| crystal | space group | functional | remark | alloy formation enthalpy from the Pm parent compounds Cd2Hg2SeS2Te and Zn2Hg2SeS2Te [meV/atom] |
|---|---|---|---|---|
| ZnCdHg2SeS2Te | #6 | r2SCAN+rVV10 | doubtful: it includes the strain energy of another functional's geometry | 1.966 |